DFT results

According to DFT-HSE06, Co on Ga's site in wurtzite GaN [P63mc] (charge +1, spin 5/2, about C3v symmetry, nucleus: Ga with 4 N at 1.93 to 1.98 Å, 3.2 Å from the atom with the most spin, mean of 6 alike) has a quadrupole coupling eQVzz/h of ⁶⁹Ga of 13.9 MHz, a field-gradient asymmetry η of 0.21, a net spin on the atom (in its Voronoi cell) of 0.009 electrons, a net p spin on the atom (in its PAW sphere) of 0.005 electrons and a net d spin on the atom (in its PAW sphere) of 0.007 electrons. At the r2SCAN+rVV10 level, a surface O atom (bonded to 2 Hf, and to C of the adsorbate; 0.9 Å below the adsorbate-free surface's top heavy atom) beside intact adsorbed CF2 on hydroxylated (-111) face of monoclinic-phase HfO2 bearing 2.3 terminal and 2.3 bridging OH groups per square nanometer (surface coverage 0.76 nm⁻²) (remark: at best metastable, as a reacted form is lower; a bond of the surface opens) shows a shortest bond length O-Hf of 2.12 Å, a longest bond length O-Hf of 2.26 Å and a bond length O-C (to the adsorbate) of 1.39 Å.